First-principles data

crystal, symmetry, case, method, remark, result
CH₂CH on the Al-terminated (110) surface of D0₂₃ ZrAl₃, -, -, RPBE//rev-vdW-DF2, the same calculation in rev-vdW-DF2 missed its lab check, "formation energy (reference species: CH₄(g), H₂(g)) 2.40 eV"
amorphous In-Zn-O with In:Zn = 1:3, -, "O atom (bonded to 2 In and 2 Zn; 2.91 Å from the defect) at an O vacancy holding one H (charge -1; as H on metal; the missing O was bonded to 3 In and 1 Zn; nearest metals Zn at 1.8 Å, In at 1.9 Å, Zn at 2.0 Å, In at 2.8 Å and In at 3.7 Å)", r²SCAN, "not checked against measurements; a learned potential made the glass; it may ionize in a larger cell; metals trap two of the electrons, and in HSE06 such forms are almost never as stable as charge +1; includes a lasting rearrangement of the glass; without the cell's charged background, about 0.2 eV higher per unit of positive charge; with the core hole its sign may differ", initial-state contribution to the O 1s binding energy shift from the average over O atoms in the defect-free film -0.05 eV; change in the atom's initial-state O 1s binding energy on introducing the defect 0.19 eV
OH⁻ attack on an Al(OH)₂(H₂O)-NH₂ cluster representing AlN with Al–N bond rupture in aqueous medium, -, "with 3 extra water molecules treated explicitly, 1 mol L⁻¹ etchant, via hydrolysis", PBE0-D3(BJ)/SMD//B3LYP-D4, this method missed its lab check; includes the metal's uptake of water; the metal may hold too few waters, "Gibbs energy change ΔG for forming the prereaction complex from the separated reactants at 25 °C -9.5 kJ/mol; Gibbs energy of activation Δ‡G from separated reactants (aluminum–nitrogen bond cleavage, T = 25 °C) -6.1 kJ/mol; product-complex free energy at 25 °C, referenced to the free reactants -26.7 kJ/mol"
H interstitial at Si₃N₄/polar GaN interfaces, -, "a-Si₃N₄/GaN(0001) (Ga face) interface 1, 1.0 Å into the a-Si₃N₄, 1 N bonded at q = +1, 1 Si bonded at q = -1", r²SCAN, one site in one model; the defect moves or rebonds away from this site; the same calculation in HSE06 missed its lab check, effective U for charge state 0 -2.96 eV
"SnS-type monolayer of PbSnS₂ (Sn and S above, Pb and S below)", -, optimized after seeding polar displacements, r²SCAN, not checked against measurements, E_VBM − E_vac (top side) -5.051 eV; conduction-band minimum (CBM) measured from the upper-surface vacuum level -3.191 eV
OH adsorbed on the Al/Ru-terminated RuAl(110) surface, -, -, RPBE//rev-vdW-DF2, the same calculation in rev-vdW-DF2 missed its lab check, "formation energy (reference species: H₂O(g), H₂(g)) -0.28 eV"
amorphous Ga-Zn-O with Ga:Zn = 1:1, -, "Zn atom (bonded to 4 O at 1.95 to 2.05 Å) (the lower in coupling of 2 such), melt-quench model no. 5, without defects", r2SCAN with semicore states, such values missed their lab check; a learned potential made the glass, ⁶⁷Zn quadrupolar coupling constant C_Q 14.6 MHz
"initially bare Al(110), then modified (added O: 6.7 per nm²)", -, "recoil ejection of O from the surface, kick along the outward normal to the O atom, which has 2 O-Al bonds to the surface and is outermost, 0.90 nm² cell at 0 K, one trajectory after a recoil of 10.56 eV", r2SCAN molecular dynamics, -, "local moment μ_O (within atomic spheres, t = 4.95 fs) 0.00 Bohr magnetons; local moment μ_O (within atomic spheres, t = 10.99 fs) 0.00 Bohr magnetons; local moment μ_O (within atomic spheres, t = 19.34 fs) 0.34 Bohr magnetons; local moment μ_O (within atomic spheres, t = 28.22 fs) 1.28 Bohr magnetons; local moment μ_O (within atomic spheres, t = 40.5 fs) 1.35 Bohr magnetons; local moment μ_O (within atomic spheres, t = 54.28 fs) 1.38 Bohr magnetons"
gaseous LaCl3(CO)⁺, -, "doublet, cation of: carbonyltrichlorolanthanum", ωB97X-D3(BJ), -, stockholder (Hirshfeld) charge on La 1.06 e; minimum Hirshfeld atomic charge q(Cl) -0.21 e; most positive stockholder (Hirshfeld) charge of any Cl atom -0.02 e; Hirshfeld partial charge on the carbonyl (CO) ligand 0.20 e; Hirshfeld atomic spin population of lanthanum 0.01; lowest Hirshfeld spin population on a single Cl atom 0.00
"bare Ge(100), with buckled dimers (p(2×2))", -, "etch step COF2(g) → COF (on 1 Ge) + F (on 1 Ge) (COF2 breaking its C-F bond), 1.28 nm² cell", RPBE//r2SCAN+rVV10, not checked against measurements; the path starts from an adduct; the saddle covers only a later part of the step; the saddle covers only part of the step, reverse activation energy 1.85 eV
hydroxylated cubic bixbyite Y₂O₃(111) (3.1 bridging OH/nm²), -, "O atom (in C2H3O2; bonded to C, and to Y of the surface) of reacted acetic acid (split into C2H3O2 (on Y) and H (on O)), at a coverage of 0.52/nm²", HSE06 ΔSCF on r2SCAN+rVV10 geometries, "its lab check passed, but had no case like this; other products may be lower", "O 1s core-level binding energy (CLBE, from the surface's pre-adsorption vacuum level, aligned to one measured peak) 536.02 eV; O 1s chemical shift referenced to the substrate's own O 1s line 3.21 eV"
cluster of 6 Zn atoms on adsorbate-free tetragonal W₂N(001) isostructural with β-Mo₂N, -, "lowest-lying isomer found, unreacted with the support", GGA-PBEsol, "the same calculation in r2SCAN+rVV10 missed its lab check; the surface is metastable, as it has a lower form", "energy gain per atom on clustering of isolated adatoms (positive if clustering is favorable) 0.02 eV; energy to remove one atom from the cluster as an isolated adatom -0.27 eV; E_form per atom (vs. bulk metal) -0.45 eV; average binding energy per atom of the supported cluster, free-atom reference (positive = bound) 2.03 eV; binding energy relative to separate adsorbed clusters of 4 and 2 atoms (positive if bound) 0.64 eV; binding energy relative to separate adsorbed clusters of 3 and 3 atoms (positive if bound) 0.61 eV"
amorphous In-Ga-Zn oxide (In:Ga:Zn = 1:4:1), -, "O atom (bonded to 3 Ga; 2.79 Å from the defect) at an O vacancy (charge +2; the missing O was bonded to 1 In and 2 Ga; nearest metals Ga at 2.6 Å, In at 2.6 Å, Ga at 2.8 Å, Ga at 3.0 Å and Ga at 3.2 Å)", r²SCAN, "not checked against measurements; a learned potential made the glass; without the cell's charged background, about 0.2 eV higher per unit of positive charge; with the core hole its sign may differ", initial-state contribution to the O 1s binding energy shift from the average over O atoms in the defect-free film -0.40 eV; change in the atom's initial-state O 1s binding energy on introducing the defect 0.25 eV
"SiO₂(101) (α-cristobalite, 4.9 single silanols/nm²)", -, "band of the O-H stretch of OH bonded to Hf (the 2nd highest in wavenumber of 3 such; one mode per cell) at the reacting site before the step Hf-O-H* + SiH(NMe2)3 → Hf-O-SiH(NMe2)2* + HNMe2 (earlier: HfCl4 binds at O-H and loses Cl as HCl, then H2O replaces the grafted group's Cl with OH, releasing HCl (three times)), lateral cell size 1.6 nm²", GGA-PBEsol, "not checked against measurements; rough, from few k-points", in-plane IR intensity per cell (x + y) 140 km/mol
zinc-blende GaP, F-43m, Pd on Ga's site, DD-RSH-CAM, -, most positive thermodynamically stable charge state 1 e
the aqueous cleavage of the Si-N bond of Si(SiH3)3-NHSiH3 (a cluster model of silicon-rich nitride) by HF2⁻, -, "3 further explicit waters, etchant at 1 mol/L, associative path", LC-ωPBE-D3(BJ)/SMD//B3LYP-D4, "this method missed its lab check; no saddle was found, so a constrained structure stands in for it", "ΔG_TS2 relative to the free reactants (Si-N breaking, T = 25 °C) 14.6 kJ/mol"
hexagonal La₂O₃, -, "Auᵢ diffusion, path: the lowest for long-range travel within one plane, charge +1", HSE, a rival form or path lies close; not checked against measurements, "pressure derivative of the migration barrier, dE_m/dP -6.0 Å³; ∂Em/∂ε_biax in the (001) plane, tensile strain positive 28 meV/%; lower limit over orientations of the slope of hopping barrier versus tensile strain, uniaxial loading along [100] -8 meV/%; maximum strain derivative of the migration barrier over orientations, uniaxial stress along [100] (tensile strain positive) 29 meV/%"
the reaction Ru(C2H5)Cp(CO)2* → Ru(C2H5)(CO)2* + (Cp)* on Ru(0001) precovered with 10.1 H per nm², -, 1.59 nm² cell, r2SCAN+rVV10//rev-vdW-DF2, "the same calculation in rev-vdW-DF2 missed its lab check on clean surfaces' barriers; the barrier may be too high, as the path starts above the reactants' lowest state; the search may have missed a lower arrangement of the layer; DFT didn't follow the whole path", "energy barrier for the surface reaction from the adsorbed initial state 1.42 eV; apparent activation barrier, referenced to the gas-phase reactant -1.49 eV"
amorphous indium gallium zinc oxide with an atomic ratio of In:Ga:Zn = 10:1:1, -, "O atom (bonded to 4 In at 2.13 to 2.24 Å), melt-quench model no. 5, without defects", LAK on r2SCAN geometries, such values missed their lab check; a learned potential made the glass, ¹⁷O quadrupolar coupling constant C_Q -2.10 MHz
anatase O₂Ti, -, "Sc_Ti center, total magnetic moment 1 μB for q = 0 and 0 μB for q = -1", DD-r2SCAN + one-dimensional multiphonon theory with HSE06 coupling, "the same atoms are lower as another defect; other routes probably dominate; such values missed their lab check badly, and real capture can be far faster", "direct multiphonon-emission cross section for conduction-band electron capture at room temperature, q = 0 1.3e-23 cm²"
Si(100)-(2×1):Cl with one Cl on each dimer atom, -, "etch step (*O)(*Si)(*SiCl)SiCl + Cl(g) → (*O)(*SiCl)SiCl2 + *Si• (Cl• breaking the Si-Si back bond; O inserted in one of its back bonds), lateral cell area of 1.18 nm²", r2SCAN+rVV10, not checked against measurements; without the halogen atom's spin-orbit coupling, "adsorption energy E_ads prior to reaction, with negative values for exothermic adsorption -0.27 eV; reaction energy from the separated reactants to the product -2.10 eV"
2H-MoTe₂, "P6₃/mmc, No. 194", Br_Te center, G₀W₀@r2SCAN + r2SCAN+rVV10 relaxation energies, not converged with the cell's size; not checked against measurements, (+/0) thermodynamic transition level above the valence band edge 0.90 eV
AsIn, "F4̄3m, No. 216", "relaxed (111)[112̄] shear, constant hydrostatic P = 8 GPa, stress and strain measured from the pressurized state", GGA-PBEsol, -, shear stress (true) at 21% applied shear strain 1.90 GPa; shear stress (true) at 24.5% applied shear strain 1.86 GPa
"amorphous SiBCN (hydrogen content 8 at.%, cell composition Si₂₈B₂₄N₅₄C₈H₁₀)", -, "reaction B-N + CH3OH → B-OCH3 + H-N of one molecule with one B-N bond, for one 1.51 Å bond taken as typical, between an attacked B with 2 N and 1 C nearest neighbours and a leaving N with 1 B and 2 Si at 124° and 140° to the bond", rev-vdW-DF2 on r2SCAN+rVV10 geometries, not checked against measurements; the glass is a bond-switching model; this glass's gap and easiest reactions may be those of defects, encounter complex energy relative to the infinitely separated molecule and glass -0.58 eV
α-Al₂O₃, -, "Ga_Al-Ga_Al complex, charge +1, spin 1/2, about C1 symmetry, nucleus: O with 4 Al at 1.89 to 2.08 Å, 2.42 Å from the atom with the most spin", PBEsol on HSE06 geometries, -, ¹⁷O Fermi contact term -16.9 MHz; anisotropic ¹⁷O hyperfine coupling constant b (A∥ = a + 2b) -37.2 MHz; ¹⁷O quadrupolar coupling constant CQ -2.14 MHz; spin density integrated over the atom's Voronoi cell 0.232 electrons
amorphous In-Ga-O with In:Ga = 1:5, -, "Ga atom (bonded to 5 O; 3.51 Å from the defect) at interstitial H (charge -1; as a hydroxyl; nearest metals Ga at 2.3 Å, Ga at 2.6 Å, In at 2.7 Å, Ga at 2.8 Å and Ga at 3.1 Å)", LAK on r2SCAN geometries, "such values missed their lab check; a learned potential made the glass; metals trap two of the electrons, and in HSE06 such forms are almost never as stable as charge +1", ⁷¹Ga quadrupolar coupling constant C_Q -10.8 MHz
MgO, Fm-3m, "F on O's site next to interstitial H, charge +1, spin 1/2, about C3v symmetry, nucleus: Mg with 6 O at 2.08 to 2.12 Å, 3.59 Å from the atom with the most spin, mean of 6 alike", HSE, this charge is never the stable one; the isotropic part lacks core polarization, smallest-magnitude principal value of the ²⁵Mg hyperfine tensor -0.49 MHz; intermediate-magnitude principal value of the ²⁵Mg hyperfine tensor -0.56 MHz; largest-magnitude ²⁵Mg A-tensor eigenvalue -1.08 MHz
the reactant complex of the gas-phase protolysis CoCl2 + CH3CH(CH3)OH → Co(CH3CH(CH3)O)Cl + HCl, -, quartet, ωB97X-D3(BJ), -, molar entropy at 298 K and 1 bar referenced to the isolated reactants -140.7 J/(mol K); Σq_Hirshfeld (atoms of reactant 1) -0.25 e; spin density summed over the first reactant's atoms 2.94
amorphous In-Ga-Zn oxide (In:Ga:Zn = 2:3:1), -, "O atom (bonded to 2 In, 1 Ga and 1 Zn; 2.90 Å from the defect) at an O vacancy holding one H (charge -1; as H on metal; the missing O was bonded to 3 In and 1 Ga; nearest metals Ga at 2.0 Å, In at 2.3 Å, In at 2.3 Å, In at 2.4 Å and Ga at 2.8 Å)", r²SCAN, "such values missed their lab check; a learned potential made the glass; it may ionize in a larger cell; metals trap two of the electrons, and in HSE06 such forms are almost never as stable as charge +1; includes a lasting rearrangement of the glass", ¹⁷O quadrupolar coupling constant C_Q 3.40 MHz; asymmetry ηQ of the quadrupole coupling tensor 0.75
InGaZnO₄ quenched into the amorphous state at 270 K ps⁻¹, -, "O atom (neighbours Zn at 1.93 Å (which has 4 O), In at 2.06 Å (5 O), In at 2.13 Å (6 O)), pristine, quenched model 6, 1 eV broadening, energies calibrated against the measured ZnO peak", r2SCAN with half a core hole, not checked against measurements; a learned potential made the glass, cross section at the 1st of 3 maxima in the O K-edge NEXAFS spectrum 0.95 Mb; peak absorption cross section at the oxygen K edge (2nd peak out of 3) 0.83 Mb; O K-edge absorption cross section at the 3rd of 3 peaks 0.56 Mb
Mo, "Im3̄m, No. 229", "pair of substitutional nickel (replacing molybdenum) and interstitial oxygen atoms, supercell with 108 lattice sites", PBEsol on rescaled r2SCAN geometries, "not checked against measurements; the interaction reaches far, so further shells and periodic images may matter; only an order of magnitude, with no vibrational entropy", log10 of the equilibrium association constant K = [XY]/([X][Y]) in dilute solution at 100 °C (pair and free-solute concentrations per host atom) 16.0; log10 of the equilibrium association constant K = [XY]/([X][Y]) in dilute solution at 400 °C (pair and free-solute concentrations per host atom) 9.0
single Nb adatom at a densely packed step edge of V(110), -, -, GGA-PBEsol, the same calculation in r2SCAN+rVV10 missed its lab check on barriers, "Ea for hopping on the upper terrace 0.140 eV; ledge diffusion barrier, hopping at the foot of the step 0.193 eV; downhill hopping barrier across the step, from the upper edge 1.374 eV; saddle-point energy for hopping down the step relative to the terrace-diffusion saddle point 1.235 eV; activation energy for step descent via the exchange mechanism, starting at the upper edge 0.121 eV; additional step-edge barrier for exchange descent, taken as descent saddle energy minus terrace saddle energy -0.018 eV"